Ti4RuAlC2 (P-6m2) by r²SCAN+SOC => volume per atom 13.2 Å3/atom
Bi2 Se2 Sn1 Te2 (R3m), -1.6% biaxial strain in the (0001) plane by optB86b-vdW => volume per atom 30.8 Å3/atom
In2 P1 Sb1 (R3m) by DFT-r2SCAN => ΔEf -0.25 eV atom⁻¹
HfTi3N2 (Imma) by MACE-MPA-0 (machine-learned potential) => wavenumber of the lowest-lying optical phonon at the Brillouin zone centre (negative if imaginary) 66.24 cm^-1
SnSi3O8 (C2/m) by LAK => volume per atom 8.9 Å3/atom
K2 Pt1 Se2 (Cmc2_1) by DFT-PBEsol => computed band-gap energy 1.04 eV
F6 Ni1 Ta1 (Fm-3m) by DFT-r2SCAN => volume per atom 16.1 Å3/atom
Zn3TeN4 (I-42m) by HLE17 => computed smallest valence-to-conduction band gap at the same k-point 1.137 eV
Sc1 Te1 Y1 (P4/nmm) by optB88-vdW (remark: doubtful: the average over energy may be far from the value at the Fermi level itself, and can even change the other way) => DOS within ~0.2 eV of EF 0.953 states/eV per atom
F6 Y1 Zr1 (Fm-3m), +1.5% uniaxial strain along [110] by DFT-HSE06 (remark: without LO-TO splitting) => highest-frequency Γ mode without LO–TO splitting 569 cm^-1
Al5 N2 P3 (R3m) by PET-MAD-S 1.6+D3(BJ) (machine-learned potential) (remark: without LO-TO splitting) => highest-frequency Γ mode without LO–TO splitting 754 cm^-1
CdPSeO2 (C2/m) by rVV10 (remark: without LO-TO splitting) => highest-frequency Γ mode without LO–TO splitting 999 cm^-1
Cd2Zn2S3Se (Cmm2), +3.6% uniaxial strain along [010] by WC => E_strain 5.621 meV/atom, uniaxial stress (tension positive) 2.235 GPa
Ga4 Ge1 Sb2 Te1 (I-42m) by HISS+SOC => VRH shear modulus G 37.99 GPa, E_Hill 93.48 GPa, C11 93.62 GPa, C12 40.00 GPa, C13 39.36 GPa, C33 95.29 GPa
Cu1 Nb3 (Pm-3n) by DFT-PBEsol => wavenumber of the lowest-lying optical phonon at the Brillouin zone centre (negative if imaginary) 107.0 cm^-1
Ca3 Ge1 S8 Sr3 (R-3m) by rev-vdW-DF2 => ΔEf -1.90 eV atom⁻¹
Se1 Te1 Zn2 (P4/mmm) by DFT (LDA) => DOS within ~0.2 eV of EF 0.395 states/eV per atom, mean carrier speed at the Fermi energy 5.834 10⁵ m/s
S1 Se1 W1 (P-6m2) by SevenNet-0+D3(BJ) (machine-learned potential) => wavenumber of the lowest-lying optical phonon at the Brillouin zone centre (negative if imaginary) 16.40 cm^-1
Ir2 Ni1 Rh1 (I-4m2) by r²SCAN+rVV10 => volume per atom 13.1 Å3/atom
Ga2Al2NP3 (C2) by DFT-r2SCAN => electron effective mass 0.24 m_0
Ba2 La4 O9 Sr1 (R3) by DFT-PBEsol => volume per atom 18.8 Å3/atom
Au2 B1 La1 Zn2 (P4/mmm) by WC => DOS within ~0.2 eV of EF 0.621 states/eV per atom
Ge1 Zn2 Zr1 (P4/mmm) by DFT-PBEsol => ΔEf -0.44 eV atom⁻¹
Ba2 Mg3 Si1 (R-3m) by mBEEF => DOS within ~0.2 eV of EF 0.589 states/eV per atom